Calculated properties

r²SCAN+rVV10 gives the reaction Si2H6(g) + H* → Si2H5* + H2(g) (exchange with a surface group; the molecule's Si atom gives one of its own H atoms to the leaving group, and takes the surface's) at a surface Si atom that is rebonded to a step on Si(001)-(2×1)-H surface with SB steps (rebonded) (surface cell area 4.73 nm²) (remark: not checked against measurements) an E$_a$ from the adsorbed state of 2.14 eV, a ΔE$_{TS}$ with reactants at infinite separation as reference of 1.76 eV, an E$_b$,rev referenced to the adsorbed products of 2.12 eV and an overall activation energy, largest rise from any state to a later one, with desorption included of 2.14 eV.
ωB97M-V//r²SCAN+rVV10 gives the reaction Hf-O-H* + Ti(OMe)4 → Hf-O-Ti(OMe)3* + MeOH (next cycle's ligand exchange; following O-H* + HfCl4 → O-HfCl3* + HCl and then O-HfCl3* + H2O → O-HfCl2(OH)* + HCl and then O-HfCl2(OH)* + H2O → O-HfCl(OH)2* + HCl and then O-HfCl(OH)2* + H2O → O-Hf(OH)3* + HCl; the grafted Hf is bonded to one O and one OH of the surface) on α-cristobalite SiO$_2$(101) with 4.9 single Si-OH groups per nm² (surface cell area 1.63 nm²) (remark: r2SCAN+rVV10 missed its lab check on barriers) an E$_a$ from the adsorbed state of 0.94 eV, a ΔE$_{TS}$ with reactants at infinite separation as reference of -1.21 eV, an E$_b$,rev referenced to the adsorbed products of 0.81 eV and an overall activation energy, largest rise from any state to a later one, with desorption included of 1.22 eV.
r²SCAN+rVV10 gives the reaction H* + H* → H2(g) (recombinative desorption) at neighbouring atoms of two dimers in one row (Si-H and Si-H) on otherwise clean Si(001)-2×1, with one Ge atom just under the site (2.36 nm² cell) (remark: this method missed its lab check on barriers; a bare dimer is flat rather than buckled in some state) an activation energy of 2.25 eV and an E$_b$,rev referenced to the adsorbed products of 0.11 eV.
HSE06-D3(BJ)//r²SCAN+rVV10 predicts that the reaction HfCl4 → HfCl3* + Cl* on amorphous Al$_2$O$_3$ slab terminated by 7.2 F per nm² (1.11 nm² surface unit cell) (remark: r2SCAN+rVV10 missed its lab check on barriers; an unconfirmed saddle; includes a rearrangement of the surface; one patch of a glass that a learned potential made; the slab has a lower form) has an activation barrier relative to the adsorbed state of 0.24 eV.
r²SCAN+rVV10 predicts that the reaction MoO2Cl2 → MoO2Cl* + Cl* (dissociative adsorption) on clean ruthenium (0001) surface (surface cell area 1.01 nm²) (remark: this method missed its lab check on barriers; no saddle was found; the barrier from the intact adsorbed state is unknown) has an activation barrier relative to the start of the reaction pathway of 0.00 eV.
HSE06-D3(BJ)//r²SCAN+rVV10 predicts that the reaction MoCl5 → MoCl4* + Cl* on a-HfO$_2$ (6.7 OH/nm²) (1.19 nm² surface unit cell) (remark: r2SCAN+rVV10 missed its lab check on barriers; includes a rearrangement of the surface; one patch of a glass that a learned potential made; other bonds change too) has an activation barrier relative to the adsorbed state of 0.20 eV.
rev-vdW-DF2//r²SCAN+rVV10 gives the reaction O-H* + Hf(NO3)4 → O-Hf(NO3)3* + HNO3 on hydroxylated m-ZrO$_2$(-111) with 4.5 bridging OH/nm² (1.33 nm² surface unit cell) (remark: r2SCAN+rVV10 missed its lab check on barriers; a higher saddle may lie on the way; a lower path may exist; includes a rearrangement of the surface; the adsorbed molecule has a nearly broken bond; the saddle may be that of another motion) an activation barrier relative to the adsorbed state of 1.59 eV.
r²SCAN+rVV10 predicts that the etch step (*Ge)2(*GeH)GeH + HF(g) + H2O(g) → (*Ge)2(*GeH)GeF + H2(g) + H2O(g) (HF replacing H, with H2O as the proton's relay) on Ge(100)-(2×1), with one H on each dimer atom (1.28 nm² cell) (remark: this method missed its lab check on barriers) has an E$_a$ (from the adsorbed state) of 1.43 eV, a saddle-point energy relative to the separated-reactant asymptote of 0.59 eV and a reverse activation barrier with respect to the adsorbed final state of 1.47 eV.
rev-vdW-DF2//r²SCAN+rVV10 predicts that the reaction Ru(dmbd)(CO)3 → Ru(dmbd)(CO)2* + CO (Ru(dmbd)(CO)3 = tricarbonyl(2,3-dimethylbutadiene)ruthenium) on AlN(0001) with 3/4 ML NH$_2$ and 1/4 ML NH$_3$ on the top-layer Al atoms (1.00 nm² surface unit cell) (remark: r2SCAN+rVV10 missed its lab check on barriers; a lower path may exist; the polar slab has an unscreened field; the saddle may be that of another motion) has an activation barrier relative to the adsorbed state of 1.85 eV and a ΔE‡ relative to the separated reactants of 1.29 eV.
HSE06-D3(BJ)//r²SCAN+rVV10 gives the reaction H* + H* → H2(g) (recombinative desorption) at the two atoms of one dimer (Si-H and Sn-H) on otherwise unpassivated Si(001)-(2×1) (surface cell area 2.36 nm²) (remark: r2SCAN+rVV10 missed its lab check on barriers; the surface rearranged as it relaxed) an activation energy of 1.59 eV and an E$_b$,rev referenced to the adsorbed products of 0.46 eV.
optB88-vdW//r²SCAN+rVV10 predicts that the reaction [C4H3N]H* + MoCl5 → [C4H3N]MoCl4* + HCl at a full inhibitor layer of pyrrole (bound by pyrrole → C4H4N* + ½ H2; 4.7 per nm²) on bare W(110) (1.48 nm² cell) (remark: not checked against measurements; from a constrained structure, not a true saddle; the adsorbed precursor is ionized, so this holds only at about one per cell) has an activation barrier relative to the adsorbed state of 1.37 eV.
HSE06-D3(BJ)//r²SCAN+rVV10 gives the reaction O-H* + HfCl4 → O-HfCl3* + HCl (first ligand exchange) on a-Ta$_2$O$_5$ (4.7 OH/nm²) (1.27 nm² surface cell) (remark: r2SCAN+rVV10 missed its lab check on barriers; one patch of a glass that a learned potential made) an activation energy E$_a$ measured from the adsorbed state of 0.75 eV, a saddle-point energy relative to the reactant asymptote of -1.56 eV and a reverse activation barrier E$_a$,r with respect to the adsorbed products of 0.49 eV.